DFT results

Calculations on Mg_Zn at the (111) intrinsic stacking fault in ZnS (zinc sulfide) in F-43m (charge 0) with r²SCAN yield a Bader charge of Mg (on the site nearest the fault plane) of 1.67 e, a distance from Mg to its nearest atom (on the site nearest the fault plane) of 2.419 Å, a Bader charge of Mg (far from the fault) of 1.67 e, a distance from Mg to its nearest atom (far from the fault) of 2.417 Å and a relaxation volume (far from the fault) of 5.9 Å³.
With r2SCAN+rVV10, we obtain for tetragonal (P42/nmc) Hf0.5Zr0.5O2 with K on 6.25% of the cation sites and compensating vacancies on 4.69% of the O sites (stress-free, one quasi-random Hf15Zr15K2O61 cell) (remark: not checked against measurements; the tetragonal cell is distorted, and is tetragonal only on average) a mean optical permittivity of 4.73.
With r²SCAN, we obtain for vacancy-mediated migration of antimony in AlIr in Pm-3m (on Al's site, paired with a vacancy of Al) (remark: not checked against measurements; the ideal crystal is unstable in this method; may not be converged with the cell's size) a solute-vacancy binding energy (positive if they attract) of 0.82 eV.
Calculations on a substitutional indium impurity at the titanium site (InTi) in tausonite (strontium titanate) with r²SCAN yield a distance from the In atom to its nearest neighbour, O (charge +1) of 2.05 Å and a displacement of the In atom from the lattice site (charge +1) of 0.04 Å.
Calculations on an O atom (bonded to 4 Zn; 3.20 Å from the defect) at an O vacancy with one H 4.0 Å away (charge -1; as H on metal; the missing O was bonded to 2 Ga and 2 Zn; the metals nearest to the vacant site are Ga at 1.3 Å, Zn at 1.8 Å, Zn at 2.1 Å, Zn at 3.2 Å and Zn at 3.4 Å) in amorphous Ga-Zn oxide (Ga:Zn = 1:1) with LAK on r2SCAN geometries (remark: such values missed their lab check; a learned potential made the glass; metals trap two of the electrons) yield a quadrupole coupling C_Q of ¹⁷O of 0.91 MHz.
Calculations on Cr migration by the interstitial mechanism in W in Pm-3n with optB86b-vdW on r2SCAN geometries (remark: not checked against measurements) yield a solution energy at the highest saddle (against bulk Cr) of 6.22 eV.
With ωB97M-V/SMD//B3LYP-D4, we obtain for aqueous-phase Hf–O bond breaking by HCl in the Hf(OH)3-OY(OH)2(H2O) cluster modelling doped or mixed-composition HfO2 (3 further explicit waters, etchant at 1 mol/L, its parts already together, a path on which the metal first binds the new group) (remark: this method missed its lab check; the metal has fewer neighbors than in many solids, so may react far more easily than its film; the metal may hold too few waters; ωB97M-V's barriers on metals are below measured ones; forms with a further bridge, which can be much lower, were left out) a gas-phase electronic part of the Gibbs energy barrier at 25 °C of 85.8 kJ/mol, a continuum solvation part of the Gibbs energy barrier at 25 °C of -15.2 kJ/mol, a zero-point part of the Gibbs energy barrier at 25 °C of -3.3 kJ/mol, a thermal enthalpy part of the Gibbs energy barrier at 25 °C of 0.6 kJ/mol and an entropic (-TΔS) part of the Gibbs energy barrier at 25 °C of -3.5 kJ/mol.
Calculations on a defect pair of a substitutional calcium impurity at the gallium site and a substitutional indium impurity at the gallium site (CaGa–InGa) in monoclinic gallium oxide (charge +1, spin 1, on the Ga site with 6 O at a mean 2.00 Å and the Ga site with 6 O at a mean 2.00 Å, about C1 symmetry, nucleus: Ga with 4 O at 1.80 to 1.90 Å, 3.88 Å from the atom with the most spin) with DD-PBE0 on HSE06 geometries (remark: the isotropic part lacks core polarization) yield an isotropic ⁶⁹Ga hyperfine coupling a of -38.2 MHz and an axial ⁶⁹Ga hyperfine coupling b (A∥ = a + 2b) of 0.99 MHz.